Within HSE, Zr on Hf's site next to interstitial N in monoclinic HfO2 [P21/c] (charge 0, spin 1/2, about C1 symmetry, nucleus: Hf with 7 O at 2.07 to 2.29 Å and 1 N at 2.21 Å, 2.21 Å from the atom with the most spin) (remark: this charge is never the stable one; the isotropic part lacks core polarization) is found to have a ¹⁷⁷Hf A-tensor eigenvalue of smallest magnitude of -11.5 MHz, a hafnium-177 hyperfine interaction tensor eigenvalue with the middle absolute value of -11.9 MHz and a largest-magnitude principal value of the ¹⁷⁷Hf hyperfine tensor of -12.3 MHz.